Calculated properties

According to PBEsol on rescaled r2SCAN geometries, a H$_{i}$ center in tungsten mononitride in Pm$\bar{3}$m, No. 221 (under 1 bar of H2, if no compound forms) (remark: not checked against measurements) has a log10 of the solubility in H atoms per host atom (400 °C) of -2.7 and a log10 of the solubility in H atoms per host atom (800 °C) of -3.1.
According to DFT-r2SCAN, a H$_{i}$ center in OsAl in Pm$\bar{3}$m, No. 221 (under 1 bar of H2, if no compound forms) (remark: not checked against measurements) has a log10 of the solubility in H atoms per host atom (100 °C) of -11.4, a log10 of the solubility in H atoms per host atom (400 °C) of -7.6 and a log10 of the solubility in H atoms per host atom (800 °C) of -5.8.
At the PBEsol on rescaled r2SCAN geometries level, a H$_{i}$ center in palladium in Fm$\bar{3}$m, No. 225 (under 1 bar of H2, if no compound forms) (remark: run without spin, though r2SCAN would give the crystal moments; beyond the dilute limit, so only a formal value) shows a log10 of the solubility in H atoms per host atom (100 °C) of 3.4, a log10 of the solubility in H atoms per host atom (400 °C) of 0.9 and a log10 of the solubility in H atoms per host atom (800 °C) of -0.2.
At the PBEsol on rescaled r2SCAN geometries level, a H$_{i}$ center in wolfram in Pm$\bar{3}$n, No. 223 (under 1 bar of H2, if no compound forms) shows a log10 of the solubility in H atoms per host atom (100 °C) of -8.4, a log10 of the solubility in H atoms per host atom (400 °C) of -6.1 and a log10 of the solubility in H atoms per host atom (800 °C) of -5.0.
According to RPBE on rescaled r2SCAN geometries, interstitial H in Mo2C in Pbcn (under 1 bar of H2, if no compound forms) (remark: not checked against measurements) has a log10 of the solubility in H atoms per host atom (100 °C) of -7.6, a log10 of the solubility in H atoms per host atom (400 °C) of -5.8 and a log10 of the solubility in H atoms per host atom (800 °C) of -5.0.
At the PBEsol on rescaled RPBE geometries level, the H–vacancy complex in nickel in Fm$\bar{3}$m, No. 225 (ferromagnetic, vacancies in equilibrium, under 1 bar of H2, if no compound forms) (remark: not checked against measurements) shows a log10 of the solubility in H atoms per host atom (100 °C) of -18.5, a log10 of the solubility in H atoms per host atom (400 °C) of -11.3 and a log10 of the solubility in H atoms per host atom (800 °C) of -7.9.
According to PBEsol on rescaled r2SCAN geometries, a H$_{i}$ center in hafnium(IV) carbide in Fm$\bar{3}$m, No. 225 (under 1 bar of H2, if no compound forms) (remark: not checked against measurements) has a log10 of the solubility in H atoms per host atom (100 °C) of -14.3, a log10 of the solubility in H atoms per host atom (400 °C) of -9.3 and a log10 of the solubility in H atoms per host atom (800 °C) of -7.0.
At the DFT-r2SCAN level, a H$_{i}$ center in nickel monoaluminide in Pm$\bar{3}$m, No. 221 (under 1 bar of H2, if no compound forms) (remark: not checked against measurements) shows a log10 of the solubility in H atoms per host atom (100 °C) of -13.5, a log10 of the solubility in H atoms per host atom (400 °C) of -8.9 and a log10 of the solubility in H atoms per host atom (800 °C) of -6.7.
At the PBEsol on rescaled r2SCAN geometries level, a H$_{i}$ center in titanium diboride in P6/mmm, No. 191 (under 1 bar of H2, if no compound forms) (remark: not checked against measurements) shows a log10 of the solubility in H atoms per host atom (100 °C) of -21.0, a log10 of the solubility in H atoms per host atom (400 °C) of -13.2 and a log10 of the solubility in H atoms per host atom (800 °C) of -9.6.
At the RPBE on rescaled r2SCAN geometries level, a H$_{i}$ center in vanadium metal in Im$\bar{3}$m, No. 229 (under 1 bar of H2, if no compound forms) (remark: run without spin, though r2SCAN would give the crystal moments) shows a log10 of the solubility in H atoms per host atom (800 °C) of -2.1.
At the DFT-r2SCAN level, a H$_{i}$ center in ditantalum carbide in P$\bar{3}$m1, No. 164 (under 1 bar of H2, if no compound forms) (remark: not checked against measurements; beyond the dilute limit, so only a formal value) shows a log10 of the solubility in H atoms per host atom (100 °C) of -1.5.
At the RPBE on rescaled r2SCAN geometries level, the H–vacancy complex in platinum in Fm$\bar{3}$m, No. 225 (vacancies in equilibrium, under 1 bar of H2, if no compound forms) (remark: not checked against measurements; run without spin, though r2SCAN would give the crystal moments) shows a log10 of the solubility in H atoms per host atom (100 °C) of -11.5, a log10 of the solubility in H atoms per host atom (400 °C) of -7.5 and a log10 of the solubility in H atoms per host atom (800 °C) of -5.6.